{"formula": "Tl3Bi3TiS8", "sg": "R-3m", "xc": "r2SCAN+rVV10", "calculated least direct gap with spin-orbit coupling [eV]": 0.78}
{"formula": "Ag3TiBr2F6", "sg": "C2/m", "xc": "DFT-r2SCAN", "electrons per atom (filled shells, F 2p)": 5.6, "band centre from the Fermi level (filled shells, F 2p) [eV]": -3.85}